Simulation summary

Q: What does DFT-r2SCAN give for an isolated V impurity in NbAs (I4_1md, no. 109) (remark: it replaces Nb; with a chemical potential of -1.35 eV for the replaced atom)?
A: The solution energy relative to the elemental solute is -0.59 eV.